{"compound": "MnCo4Fe4", "space_group": "I4/mmm", "method": "MACE-MPA-0 (machine-learned potential)", "lowest optical phonon at the zone centre (negative if imaginary) [cm⁻¹]": 112.7}
{"compound": "Tl2TeO4", "space_group": "I4/mmm", "method": "PBEsol", "lowest optical phonon at the zone centre (negative if imaginary) [cm⁻¹]": 33.62, "mean electronic relative permittivity": 6.425, "long-wavelength refractive index (mean over directions)": 2.535}
{"compound": "Mn8Ge", "space_group": "I4/mmm", "method": "HSE06", "lowest optical phonon at the zone centre (negative if imaginary) [cm⁻¹]": 99.53}
{"compound": "lanthanum hafnate (La2Hf2O7)", "space_group": "P21", "system": "cell parameters taken from La2Ti2O7", "method": "r²SCAN", "lowest optical phonon at the zone centre (negative if imaginary) [cm⁻¹]": 37.18, "mean electronic relative permittivity": 4.471, "long-wavelength refractive index (mean over directions)": 2.115}
{"compound": "RhNiAl2", "space_group": "Fm-3m", "method": "MACE-MPA-0 (machine-learned potential)", "lowest optical phonon at the zone centre (negative if imaginary) [cm⁻¹]": 157.6}
{"compound": "Sr2SiPtO6", "space_group": "I4/m", "method": "PBEsol", "lowest optical phonon at the zone centre (negative if imaginary) [cm⁻¹]": 76.09}
{"compound": "WMnFeGa", "space_group": "F-43m", "method": "r²SCAN", "lowest optical phonon at the zone centre (negative if imaginary) [cm⁻¹]": 169.8}
{"compound": "Hg3Zn5S5Se3", "space_group": "P3m1", "method": "Stillinger-Weber (force field)", "lowest optical phonon at the zone centre (negative if imaginary) [cm⁻¹]": 23.21}
{"compound": "Ca6SO2F6", "space_group": "P-31m", "method": "SevenNet-l3i5+D3(BJ) (machine-learned potential)", "lowest optical phonon at the zone centre (negative if imaginary) [cm⁻¹]": 98.82}
{"compound": "AgGa2PSe2", "space_group": "I-4m2", "method": "PET-OMat-S (machine-learned potential)", "lowest optical phonon at the zone centre (negative if imaginary) [cm⁻¹]": 40.11}
{"compound": "Ni2Cu4Al9", "space_group": "P-3m1", "method": "EAM (force field)", "lowest optical phonon at the zone centre (negative if imaginary) [cm⁻¹]": 36.11}
{"compound": "La2NiP", "space_group": "Pnma", "method": "SevenNet-0 (machine-learned potential)", "lowest optical phonon at the zone centre (negative if imaginary) [cm⁻¹]": 42.85}
{"compound": "Pt7AuSn", "space_group": "Imm2", "method": "MACE-MPA-0 (machine-learned potential)", "lowest optical phonon at the zone centre (negative if imaginary) [cm⁻¹]": 63.03}
{"compound": "FeNiF6", "space_group": "R-3", "method": "SevenNet-l3i5 (machine-learned potential)", "lowest optical phonon at the zone centre (negative if imaginary) [cm⁻¹]": 105.6}
{"compound": "Sc2AsSb", "space_group": "P63/mmc", "method": "PBEsol", "lowest optical phonon at the zone centre (negative if imaginary) [cm⁻¹]": 78.87}
{"compound": "LiYbMn2P2", "space_group": "P-3m1", "method": "PET-OMat-S (machine-learned potential)", "remark": "not the ground state", "lowest optical phonon at the zone centre (negative if imaginary) [cm⁻¹]": 137.3}